{"formula": "(11-20)-oriented In5AsSb4 surface", "sg": "No. 166", "case": "6.3 Å film", "xc": "DFT-r2SCAN", "electron work function [eV]": 4.14}
{"formula": "(110)-oriented MoMnAs surface", "sg": "No. 216", "case": "7.9 Å film", "xc": "DFT-r2SCAN", "electron work function [eV]": 4.33}
{"formula": "(001)-oriented B1 yttrium antimonide surface", "case": "15.3 Å film", "xc": "DFT-r2SCAN", "electron work function [eV]": 4.07}
{"formula": "(110)-oriented MnCo2Ga3 surface", "sg": "No. 123", "case": "5.9 Å film", "xc": "HSEsol", "remark": "doubtful: the run may have ended in a false, metastable or unconverged electronic or spin state", "electron work function [eV]": 4.54}